Calculated properties

We ran rVV10 on Ni₂CuTe₄S₂ in Cm (remark: doubtful: the cell and its end members may not have kept one structure) and found that its energy of mixing ΔE_mix (reference states: Ni₂CuTe₆ and Ni₂CuS₆, both in space group C2/m) is 23.59 meV/atom.